- francium silver copper sulfide FrAgCu₂S₂ in C2/m, no. 12, C2/m-type order, 33% pairs of dissimilar atoms: PET-MAD-S 1.6 (machine-learned potential) (remark: doubtful: it relaxed to a cell whose proportions differ from the given one's by over 8%) formation enthalpy -0.56 eV atom⁻¹
- SSeZr₂ in Ama2, no. 40: PBEsol formation enthalpy -1.45 eV atom⁻¹
- cadmium zinc sulfide Cd₄ZnS₅ in I4̄m2, no. 119: LDA formation enthalpy -0.71 eV atom⁻¹
- sodium titanium hafnium telluride NaTiHfTe₄ in Cm, no. 8: PBEsol formation enthalpy -0.79 eV atom⁻¹
- tungsten vanadium telluride WVTe₄ in Cmm2, no. 35: OFR2 (remark: doubtful: it includes the strain energy of another functional's geometry) formation enthalpy -0.19 eV atom⁻¹
- AsBi₄Sc₅ in Immm, no. 71: r2SCAN formation enthalpy -0.98 eV atom⁻¹
- W2Mo2Se3Te5 in P3m1: optB88-vdW (remark: doubtful: it includes the strain energy of another functional's geometry) formation enthalpy -0.23 eV atom⁻¹
- As₂CoO₆ in P3̄1m, no. 162: optPBE-vdW formation enthalpy -1.21 eV atom⁻¹